Compound & System & Method & Remark & Energy of the heaped or upright form less the flat-lying form [eV] \\
\hline
a 3-atom Ru cluster on α-cristobalite SiO2(101) with 4.9 NH2 per nm² & unreacted with the surface & r²SCAN+rVV10 & this method missed its lab check; may include a change of the surface itself; rests on an intact structure that is metastable against reacting with the surface; the surface is metastable, as it has a lower form & -0.20 \\
Pd_4 cluster on the clean Ti-terminated TiN(111) surface & prior to any reaction with the substrate & r²SCAN+rVV10 & this method missed its lab check; a larger cell may hold a lower, longer shape; the program warned about an electronic state; the slab's magnetism may be an artefact & 2.47 \\
cluster of 4 Mo atoms on freestanding single-layer MoS$_2$ with one S vacancy per 16 top-layer S sites & prior to any reaction with the substrate & r²SCAN+rVV10 & this method missed its lab check; rests on an intact structure that is metastable against reacting with the surface; the flat form isn't level & -0.18 \\
a 3-atom Pd cluster on Si(111), with one CH3 on each top Si atom & unreacted with the surface & r²SCAN+rVV10 & this method missed its lab check; may include a change of the surface itself; a lower flat form between the capping groups may have been missed; rests on an intact structure that is metastable against reacting with the surface; the flat form may be barely stable, or a saddle & -1.03 \\
a 6-atom Nb cluster on monolayer WSe2 & unreacted with the surface & HSE06+D3(BJ)//r²SCAN+rVV10 & the same calculation in r2SCAN+rVV10 missed its lab check & -2.29 \\
cluster of 4 Sn atoms on the clean Ta termination of θ-TaN(0001) & prior to any reaction with the substrate & RPBE & the same calculation in r2SCAN+rVV10 missed its lab check; a larger cell may hold a lower, longer shape & 1.38 \\
5-atom Bi cluster on the bare (001) surface of tetragonal, β-Mo$_2$N-type W$_2$N & prior to any reaction with the substrate & RPBE & the same calculation in r2SCAN+rVV10 missed its lab check; a much lower form may have been missed; the surface is metastable, as it has a lower form & 3.36 \\
Ag5 cluster on Ir(111) & prior to any reaction with the substrate & PBEsol & the same calculation in r2SCAN+rVV10 missed its lab check & 0.56 \\